First-principles data

Compound, System, Method, Remark, Result
CaRbCsCl4, "(100) slab, around 8 Å in thickness", DFT-HSE06, -, theoretical VBM–CBM gap 5.68 eV
Ruddlesden-Popper Al2Gd2SrO7, "neutral vacant Al site, 48-atom cell, μi = μi(pure element)", DFT-r2SCAN, "doubtful: the cells may be in different spin or electronic states, so their differences needn't come from the stated change", ΔEf 13.22 eV